## polar orthorhombic (Pca21) ZrO2 with Ti on 6.25% of the cation sites, 0% biaxially strained (001) film, disorder represented by a single Zr30Ti2O64 SQS, concerted polarization flip, polar and spacer layers exchanging roles
r2SCAN results
remark: the same calculation in r2SCAN+rVV10 missed its lab check; real films switch at far lower fields
E_c,int from the path's maximum slope, forward direction: 8.1 MV/cm
intrinsic coercive field from the maximum slope of the switching path, backward: 8.1 MV/cm